crystal; symmetry; system; theory; remark; result
Mg4Zn3 intermetallic; P63/m, #176; (0001) facet, 11.5 Å slab; DFT (r2SCAN); -; density of states within about 0.2 eV of the Fermi energy 0.390 states/eV per atom
TaGa2Al intermetallic; I4/mmm, #139; (100) facet, 3.8 Å slab; optB88-vdW; doubtful; density of states within about 0.2 eV of the Fermi energy 0.965 states/eV per atom
1T-TaS2; -; isolated sheet, 5 monolayers; rev-vdW-DF2; -; density of states within about 0.2 eV of the Fermi energy 0.513 states/eV per atom
calcium iridium aluminum silicide (Ca3IrAl3Si2); -; (10-10) thin film, thickness: approx. 12 Å, indexing: ordered cell; DFT (LDA); -; density of states within about 0.2 eV of the Fermi energy 0.615 states/eV per atom
La4YIn5 intermetallic; P4/mmm, #123; -; r²SCAN+D3(BJ)+SOC; -; density of states within about 0.2 eV of the Fermi energy 0.497 states/eV per atom
Pt4Ni5; I4/mmm; (100) surface, 15.6 Å film; HSEsol; doubtful: the cells may be in different spin or electronic states, so their differences needn't come from the stated change; "density of states within about 0.2 eV of the Fermi energy 0.248 states/eV per atom; DOS spin polarization near E_F -9.11 %; highest spin magnetic moment among all atomic sites 1.297 μB"
TaIr2 intermetallic; -; (010) thin film, ~12 Å thick, outermost Ir replaced by Co; DFT (PBEsol); -; "density of states within about 0.2 eV of the Fermi energy 0.797 states/eV per atom; DOS spin polarization near E_F -21.44 %; highest spin magnetic moment among all atomic sites 0.630 μB"
Mn4GaAl intermetallic; Cmmm, #65; (100) facet, 5.8 Å slab; DFT (r2SCAN); -; "density of states within about 0.2 eV of the Fermi energy 0.486 states/eV per atom; highest spin magnetic moment among all atomic sites 3.719 μB"
NiCu5 intermetallic; P-3m1, #164; (11-20) facet, 6.3 Å slab; hybrid DFT (HSE06); -; "density of states within about 0.2 eV of the Fermi energy 0.214 states/eV per atom; DOS spin polarization near E_F -2.98 %; highest spin magnetic moment among all atomic sites 0.979 μB"
Ru2Co5 intermetallic; -; (0001) thin film, around 14 Å thick, {111} surface in the parent cubic setting, substitutional Ir on the outermost Ru sites; DFT (LDA); -; "density of states within about 0.2 eV of the Fermi energy 1.397 states/eV per atom; DOS spin polarization near E_F -33.79 %; highest spin magnetic moment among all atomic sites 1.686 μB"
Sc4FeGa3 intermetallic; P4/mmm, #123; (110) facet, 11.3 Å slab; DFT (PBEsol); -; density of states within about 0.2 eV of the Fermi energy 0.808 states/eV per atom
rubidium platinum arsenide (Rb4PtAs2); R-3m, #166; (11-20) facet, 11.6 Å slab; MS-B86bl; -; density of states within about 0.2 eV of the Fermi energy 1.035 states/eV per atom